First-principles data

Task: estimate the r²SCAN+U result for tetragonal perovskite VPbO3 (at 600 K).
Answer: frequency below which heat is carried (50%) 49 cm-1 and frequency below which heat is carried (90%) 303 cm-1

Task: estimate the DFT (r2SCAN) result for CrCa3N3 [#63] (at 300 K).
Answer: cubic forces at classical thermal displacements percent of harmonic 18, four phonon percent of heat carrying phonons scattering 8 and tunnelling percent of conductivity 4